Within DFT (LDA), the (001) surface plane of BaSi (space group Cmcm, no. 63) (t_film = 10.2 Å) is found to have a surface energy γ of 0.79 J/m2.
The (001) surface of MnAu2 (space group I4/mmm) (4.3 Å film) was studied in SevenNet-l3i5 (machine-learned potential), where its surface energy γ equals 1.17 J/m2.
The (010) surface plane of ZnCdMgO3 (space group Cm, no. 8) (t_film = 6.6 Å) was studied in DFT-PBEsol, where its surface energy γ equals 1.04 J/m2.
In the lab, the (001) surface of KCl (Fm-3m) shows a surface energy of 0.11 J/m² ((001) face, extrapolated to 0 K, cleavage or contact angle). The (001) surface of rock-salt KCl (space group Fm-3m) (12.5 Å film) was studied in PET-OMAD-S (machine-learned potential), where its surface energy γ equals 0.13 J/m2.
The (110) surface plane of tetragonal SiS2 (space group I-42d, no. 122) (t_film = 9.5 Å) was studied in MACE-MPA-0 (machine-learned potential), where its surface energy γ equals 0.47 J/m2.
The (110) surface plane of GaNi2Mg (space group Fm-3m, no. 225) (t_film = 6.2 Å) was studied in DFT-PBEsol, where its surface energy γ equals 1.40 J/m2.
Within PET-OMat-S (machine-learned potential), the (110) surface plane of WGeSi (space group I4mm, no. 107) (t_film = 13.9 Å) is found to have a surface energy γ of 1.69 J/m2.
Within DFT-r2SCAN, the (100) surface of AgCuAl (space group I4mm) (7.9 Å film) is found to have a surface energy γ of 1.44 J/m2.
Within DFT-PBEsol, the (110) surface plane of NbAs (space group I4_1md, no. 109) (t_film = 7.3 Å) is found to have a surface energy γ of 2.18 J/m2.
The (10-10) surface plane of hexagonal antiperovskite Ba3NBi (t_film = 20.2 Å) was studied in DFT-PBE, where its surface energy γ equals 0.37 J/m2.
Within SevenNet-l3i5 (machine-learned potential), the (10-10) surface plane of ZrHfC2 (space group R-3m, no. 166) (t_film = 3.8 Å) is found to have a surface energy γ of 2.43 J/m2.
In experiments on CdO (Fm-3m), the mean surface energy is 0.5 J/m² (rough surface enthalpy from heat of dissolution of powder, heat of solution calorimetry). Within WC, the (001) surface of CdO (space group Fm-3m) (20.9 Å film) (remark: doubtful: it includes the strain energy of another functional's geometry) is found to have a surface energy γ of 0.63 J/m2.
The (100) surface plane of CdK2SiSe4 (space group I-4, no. 82) (t_film = 3.8 Å) was studied in DFT-PBE, where its surface energy γ equals 0.26 J/m2.
The (100) surface plane of NiCoHfSi2 (space group I-4m2, no. 119) (t_film = 5.5 Å) was studied in DFT-PBEsol (remark: doubtful: the cell's symmetry or starting geometry may have kept it from a lower structure), where its surface energy γ equals 2.65 J/m2.
Within PET-MAD-S 1.6 (machine-learned potential), the (110) surface of cubic BAs (space group F-43m) (15.3 Å film) is found to have a surface energy γ of 1.61 J/m2.
Within DFT-PBE, the (11-20) surface plane of w-BN (t_film = 3.8 Å) is found to have a surface energy γ of 2.45 J/m2.
The (110) surface plane of chalcopyrite ZnSiP2 (space group I-42d, no. 122) (t_film = 17.2 Å) was studied in PW91 (remark: doubtful: it includes the strain energy of another functional's geometry), where its surface energy γ equals 0.83 J/m2.
The (001) surface plane of InCl (space group Cmcm, no. 63) (t_film = 15.8 Å) was studied in DFT-PBEsol (remark: doubtful: it includes the strain energy of another functional's geometry), where its surface energy γ equals 0.16 J/m2.
Within PET-OMAD-S (machine-learned potential), the (001) surface plane of cubic ScN (t_film = 9.0 Å) is found to have a surface energy γ of 1.36 J/m2.
The (001) surface plane of oP10-FeB4 (t_film = 9.0 Å) was studied in DFT (LDA) (remark: doubtful: it includes the strain energy of another functional's geometry), where its surface energy γ equals 2.77 J/m2.
The (110) surface of Fe2CoNiB2 (space group Fmm2) (5.3 Å film) was studied in DFT (LDA), where its surface energy γ equals 3.18 J/m2.
The (110) surface plane of PbZn (space group Pm-3m, no. 221) (t_film = 12.9 Å) was studied in DFT-r2SCAN (remark: doubtful: it includes the strain energy of another functional's geometry), where its surface energy γ equals 0.40 J/m2.
Within SCAN, the (11-20) surface of CuPt-ordered InGaAs2 (space group R3m) (8.3 Å film) (remark: doubtful: it includes the strain energy of another functional's geometry) is found to have a surface energy γ of 0.56 J/m2.
Within DFT (LDA), the (311) surface of Ru (space group Fm-3m) (13.5 Å film) is found to have a surface energy γ of 3.57 J/m2.
Within SevenNet-l3i5 (machine-learned potential), the (11-20) surface plane of Al3Ni (space group R-3m, no. 166) (t_film = 5.7 Å) is found to have a surface energy γ of 1.22 J/m2.
Within PET-MAD-S 1.6 (machine-learned potential), the (100) surface plane of B-type Sc2O3 (space group C2/m, no. 12) (t_film = 17.2 Å) is found to have a surface energy γ of 1.35 J/m2.
Within MACE-MPA-0 (machine-learned potential), the (0001) surface plane of GaInO3 (space group R-3, no. 148) (t_film = 9.4 Å) is found to have a surface energy γ of 1.16 J/m2.
The (110) surface plane of tetragonal zircon VBiO4 (space group I4_1/amd, no. 141) (t_film = 7.7 Å) was studied in DFT-PBEsol, where its surface energy γ equals 0.57 J/m2.
Within revPBE, the (100) surface plane of ZnTeO4 (space group Pnma, no. 62) (t_film = 4.9 Å) (remark: doubtful: it includes the strain energy of another functional's geometry) is found to have a surface energy γ of 1.14 J/m2.
Within DFT (LDA), the (10-10) surface plane of anti-NiAs-type NbN (t_film = 10.3 Å) (remark: doubtful: it includes the strain energy of another functional's geometry) is found to have a surface energy γ of 2.79 J/m2.
The (11-20) surface plane of AlGaP2 (space group R3m, no. 160) (t_film = 7.8 Å) was studied in RPBE, where its surface energy γ equals 0.74 J/m2.
The (100) surface plane of IrTiSi2 (space group Pmn2_1, no. 31) (t_film = 5.9 Å) was studied in DFT-PBE (remark: doubtful: it includes the strain energy of another functional's geometry), where its surface energy γ equals 1.45 J/m2.